r2SCAN gives Zn4S2SeTe (Pm) (uniaxial strain ε = +0.8% along [100]) a lowest optical phonon at the zone centre (negative if imaginary) of 50.36 cm⁻¹, a mean electronic relative permittivity of 6.261 and a long-wavelength refractive index (mean over directions) of 2.502. MACE-MPA-0 (machine-learned potential) predicts that Sr3Sc2Cu2O5Se2 (I4/mmm) has a formation energy of -2.48 eV per atom. BEEF-vdW gives ZrOsGa (P-62m) a density of states within about 0.2 eV of the Fermi level of 0.254 states/eV per atom. PBEsol gives CaMgTl2BrCl5 (P1) a lattice constant a of 7.028 Å, a lattice constant b of 7.032 Å, a lattice constant c of 7.306 Å, a density of 4.555 g/cm³, a mean distance to the nearest neighbour of 2.667 Å and a shortest distance from Ca to its first shell of neighbours of 2.674 Å.